- monoclinic PtVSe4 [C2/m, no. 12]: PBE+D3(BJ) energy of formation -0.43 eV/atom
- triclinic Zn2CdSnO4 [P1, no. 1]: PBE energy of formation -1.17 eV/atom
- rhombohedral RuCoSi2Ge2 [R-3m, no. 166]: PBEsol energy of formation -0.27 eV/atom
- tetragonal AlSc2N3 [I4/mmm, no. 139]: PET-OMAD-S (machine-learned potential) energy of formation -1.75 eV/atom
- tetragonal Co5Fe4EuGe4 [I4/mcm, no. 140]: PBE+U energy of formation -0.15 eV/atom
- Cs2MoCl3Br3 [R3m]: PBE energy of formation -1.38 eV/atom
- tetragonal PtNiRuTi [P4mm, no. 99]: PET-OMat-S (machine-learned potential) energy of formation -0.31 eV/atom
- Cd3S2Se [P3m1]: PW91 (remark: doubtful: it includes the strain energy of another functional's geometry) energy of formation -0.65 eV/atom
- rhombohedral Al3Ru [R-3m, no. 166]: r²SCAN energy of formation -0.26 eV/atom
- hexagonal Fe2SSe [P-6m2, no. 187]: MACE-MPA-0 (machine-learned potential) energy of formation -0.12 eV/atom
- orthorhombic NiPdGeSi [Pmn21, no. 31]: vdW-DF2 (remark: doubtful: it includes the strain energy of another functional's geometry) energy of formation 0.03 eV/atom
- trigonal AlTaTiC [P-3m1, no. 164]: r²SCAN (remark: doubtful: it includes the strain energy of another functional's geometry) energy of formation -0.72 eV/atom
- cubic perovskite FeSrO3 [Pm-3m, no. 221]: vdW-DF-C09 energy of formation -2.48 eV/atom
- trigonal GeSi5 [P3m1, no. 156]: SCAN (remark: doubtful: it includes the strain energy of another functional's geometry) energy of formation 0.01 eV/atom
- Pd2PSb2I [P21]: LAK (remark: doubtful: it includes the strain energy of another functional's geometry) energy of formation -0.12 eV/atom
- trigonal Sn6AgInAu4 [P3m1, no. 156]: PBEsol energy of formation -0.12 eV/atom
- tetragonal NbHfPb2O6 [P4/mmm, no. 123]: PBE energy of formation -2.25 eV/atom
- orthorhombic AsNbO4 [Cmmm, no. 65]: PBEsol energy of formation -1.92 eV/atom
- tetragonal Ni2HfSi2 [I4/mmm, no. 139]: PBE energy of formation -0.76 eV/atom
- orthorhombic NbTaN2 [Pmm2, no. 25]: PET-OMat-S (machine-learned potential) energy of formation -1.17 eV/atom
- orthorhombic SnCd3S4 [Cmmm, no. 65]: PBEsol energy of formation -0.51 eV/atom
- Co2PtNi [C2/m]: PBEsol energy of formation -0.02 eV/atom
- trigonal WNbS2Te2 [P3m1, no. 156]: PBE+D3(BJ) energy of formation -0.60 eV/atom
- orthorhombic NiCoGeSi [Pmn21, no. 31]: LDA energy of formation -0.51 eV/atom
- tetragonal Co2Pr5Sb [I4/mcm, no. 140]: PBE energy of formation -0.32 eV/atom
- NbTe2, sheet: PBE energy of formation -0.43 eV/atom
- MnCoAs [P4/nmm]: MACE-MPA-0 (machine-learned potential) energy of formation -0.24 eV/atom
- trigonal Ga2In2N3Sb [P3m1, no. 156]: PBE (remark: doubtful: it includes the strain energy of another functional's geometry) energy of formation -0.02 eV/atom
- spinel Al2CdS4: PBEsol energy of formation -1.00 eV/atom
- Be7Dy3Mn2 [R-3m]: PBE energy of formation 0.04 eV/atom
- B2 HgLa: PET-OMAD-S (machine-learned potential) energy of formation -0.66 eV/atom
- trigonal AlGa3In2Sb6 [P3m1, no. 156]: SevenNet-l3i5 (machine-learned potential) energy of formation -0.12 eV/atom